{"compound": "c-silicon", "system": "Au_Si-B_Si, 0 charge state, S = 1, near-C1 symmetry", "method": "HSE06", "remark": "the ground state is unsure", "sum of Au atomic spin populations [electrons]": 0.31, "sum of B atomic spin populations [electrons]": 0.34, "sum of Si atomic spin populations [electrons]": 1.35}